compound & space group & case & theory & wavenumber of the lowest-lying optical phonon at the Brillouin zone centre (negative if imaginary) [cm^-1] \\
\hline
YGaCO & R-3m & on the lattice of ScGaCO & r2SCAN meta-GGA & 83.50 \\
fluorite-type PtSn2 & - & +2.4% biaxial strain in the (110) plane, other dimensions held & optB88-vdW & 93.72 \\